We ran transition-state theory on r2SCAN+rVV10 on the reaction RuO4 → RuO4* (in which the surface's Si-N bond parts) at a full inhibitor layer of butanoic acid (bound by nPrCOOH + NH2* → C4H7O2* + NH3; 4.3 per nm²) on a-Si3N4 with 4.3 NH2/nm² and 4.3 NH/nm² (1.16 nm² surface unit cell, gas-phase pressure of 10 Pa) (remark: not checked against measurements; from a constrained structure, not a true saddle; its edge-sharing tetrahedra may be unusually reactive; its electronic state is in doubt; one patch of a glass that a learned potential made; the slab has a lower form; with estimated vibrations) and found that its lg(A/s⁻¹) for the forward reaction of the adsorbed reactant, T = 250 °C is 12.3 and its base-10 logarithm of the unimolecular rate constant from the adsorbed state in s⁻¹ at 250 °C is -37.8.
When the reaction O-[C5H13O2Si]* + MoO2Cl2 → O-MoO2Cl* + [C5H13O2Si]Cl at a full inhibitor layer of trimethoxy(propyl)silane (bound by Si(nPr)(OMe)3 + H* → SiC5H13O2* + CH4O; 0.7 per nm²) on amorphous SiO2 with a methylated surface, used as a model of SiOCH, having 2.8 Si-CH3 and 1.4 OH per square nanometer (1.45 nm² surface unit cell, gas-phase pressure of 10 Pa) is calculated with transition-state theory on r2SCAN+rVV10 (remark: not checked against measurements; one patch of a glass that a learned potential made; the slab may have a lower form; with estimated vibrations), the lg(A/s⁻¹) for the forward reaction of the adsorbed reactant, T = 400 °C is 13.2 and the base-10 logarithm of the unimolecular rate constant from the adsorbed state in s⁻¹ at 400 °C is 2.6.
When the reaction Hf(OiPr)4 → C12H27HfO4* + H* (by C-H scission; Hf(OiPr)4 = tetraisopropoxohafnium) at a full inhibitor layer of aniline (bound by aniline → C6H6N* + ½ H2; 2.0 per nm²) on W (110), bare (1.48 nm² surface unit cell, gas-phase pressure of 10 Pa) is calculated with transition-state theory on r2SCAN+rVV10 (remark: not checked against measurements; with estimated vibrations), the lg(A/s⁻¹) for the forward reaction of the adsorbed reactant, T = 250 °C is 13.1 and the base-10 logarithm of the unimolecular rate constant from the adsorbed state in s⁻¹ at 250 °C is -0.7.
When the reaction RuCpEt(CO)2 → Ru(C5H5)Et(CO)* + CO* (RuCpEt(CO)2 = dicarbonyl(cyclopentadienyl)(ethyl)ruthenium) at a full inhibitor layer of aniline (bound by aniline → C6H6N* + ½ H2; 1.9 per nm²) on Ru (0001), bare (1.57 nm² surface unit cell, gas-phase pressure of 10 Pa) is calculated with transition-state theory on r2SCAN+rVV10 (remark: not checked against measurements; the inhibitors move aside, over an unknown barrier; with estimated vibrations), the lg(A/s⁻¹) for the forward reaction of the adsorbed reactant, T = 250 °C is 13.1 and the base-10 logarithm of the unimolecular rate constant from the adsorbed state in s⁻¹ at 250 °C is 12.3.